Crystal	Space group	Case	Method	Remark	Result	observed
ordered CdS0.6Te0.4	#119	-	Stillinger-Weber (force field)	without LO-TO splitting	highest zone-center phonon frequency 374 cm⁻¹	-
MoSeTe	#164	ultrathin sheet, 3-layer	HSE06@PBE	doubtful	ionization potential 4.4 eV	-
InSn	C2/m	-	PET-OMAD-S (machine-learned potential)	doubtful	volume 26 Å³ per atom	-
InGa3As4	R3m	neutral Ga-on-In antisite, 32-atom cell	PBEsol	-	mean outward shift of the defect site's first shell of neighbours -0.112 Å; largest shift of a host atom 0.135 Å	-
argutite (GeO2)	-	neutral F interstitial, in the oxygen-rich limit, using a cell of 24 atoms	LDA	doubtful: it includes the strain energy of another functional's geometry	formation energy 2.4 eV	-
Al3As2Sb	#44	neutral vacant Sb site, 30 atoms per supercell	PBEsol	doubtful: the moment doesn't fit the electron count, so bands are partly filled on this k-mesh	net spin moment of the cell 0.556 μB; largest spin moment on one atom 0.030 μB	-
CdZn5	#187	substitutional Al on the Zn site (site 3 of 3), 1 out of 20	r2SCAN	-	density of states within about 0.4 eV of the Fermi level 0.265 states/eV per atom	-
In2AlGaZn2O8	R3m	-	PBE	-	volume 12 Å³ per atom	-
VAlSb	P3112	-	LDA	-	net magnetic moment 0.1 μB per atom	-
(001) NTi surface	-	10.5 Å slab	AM05	-	work function 2.8 eV	NTi (Fm-3m): work function 4.7 eV
AlC2V	#186	-	PET-OMat-S (machine-learned potential)	-	shear modulus (Hill average) 60.90 GPa; Young's modulus (Hill average) 161.7 GPa; elastic constant C11 274.0 GPa; elastic constant C12 159.9 GPa; elastic constant C13 108.7 GPa; elastic constant C33 173.5 GPa	-
ordered Na0.5K0.5Cl	#123	substitutional Se on the Cl site (next to 2 K and 4 Na), 1 out of 16	r2SCAN	-	net spin moment of the cell 0.999 μB; largest spin moment on one atom 0.526 μB	-
MoS2Se2Ta	#156	-	r2SCAN+rVV10	doubtful	density of states within about 0.4 eV of the Fermi level 0.338 states/eV per atom	-
(100) rutile O2V surface	#136	11.5 Å slab	PBE	-	density of states within about 0.2 eV of the Fermi level 0.444 states/eV per atom; spin polarisation near the Fermi level 99.68 %; largest spin moment on one atom 0.959 μB	-
(100) FeB-type HfSi surface	-	13.8 Å slab	rVV10	doubtful: it includes the strain energy of another functional's geometry	surface energy 2.6 J/m²	-
Ga4N3P	#156	substitutional Si on the P site, 1 out of 4	PBEsol	doubtful: it includes the strain energy of another functional's geometry	substitution energy 1.0 eV	-